First-principles data

1. Pb7S4Se3 (space group R-3m), R-3m order with 43% unlike pairs: GGA-PBE energy measured from that of the R-3m ordering with an unlike-pair fraction of 29% -0.107 meV per atom